## CdHg3ZnTe5 (100) (Imm2), 4.5 Å film
r2SCAN meta-GGA results
ionisation energy: 5.25 eV

## BaSiF6 (Fm-3m), (110) surface, 12.1 Å film
r2SCAN meta-GGA results
ionisation energy: 7.87 eV

## SrCu2Se2 (11-20) (P-3m1), 10.3 Å film
N12 results
ionisation energy: 3.51 eV

## CaFe2SiP (100) (I4mm), 3.9 Å film
HSE06 hybrid DFT results
remark: doubtful
ionisation energy: 4.08 eV

## KZnP (11-20) (P-6m2), 10.1 Å film
DFT (PBEsol) results
ionisation energy: 3.66 eV

## Na3BrI2 (110) (I4/mmm), 12.6 Å film
HSE06 hybrid DFT results
ionisation energy: 6.75 eV

## Pb3SnSe4 (100) (I4/mmm), 12.1 Å film
DFT-LDA results
ionisation energy: 4.51 eV

## SrGeN2 (P21/c), (001) surface, 13.1 Å film
SCAN+rVV10 results
ionisation energy: 3.39 eV

## BiInF6 (R-3), (11-20) surface, 11.7 Å film
r2SCAN meta-GGA results
ionisation energy: 8.90 eV

## CaZn2Sb2 (10-11) (P-3m1), 10.2 Å film
r2SCAN meta-GGA results
ionisation energy: 4.11 eV

## distorted perovskite strontium hafnium sulfide (100), 10.6 Å film
HSE06 hybrid DFT results
ionisation energy: 6.67 eV

## ordered Cd0.25Zn0.75Te (010) (Cm), 6.5 Å film
HSE06 hybrid DFT results
ionisation energy: 5.74 eV